Calculated properties

Compound & Space group & Theory & Density of states N(E) averaged over approximately E$_F$ ± 0.4 eV [states/eV per atom] \\
\hline
ruthenium platinum nickel silicide (RuPtNi$_2$Si$_4$) & Pm & PBE & 0.317 \\